DFT results

crystal; space group; case; method; result
ordered In₀.₂Al₀.₈N; Imm2, orthorhombic; biaxial ε∥ = -1%, (001) plane; r2SCAN; volume 11.2 Å³ per atom
Cu₂CdSiSe₂Te₂; Fmm2, orthorhombic; -; PBEsol; "shear modulus (Hill average) 23.65 GPa; Young's modulus (Hill average) 62.88 GPa; Poisson's ratio (Hill average) 0.330; longitudinal speed of sound in a polycrystal 4.019 km/s; transverse speed of sound in a polycrystal 2.026 km/s"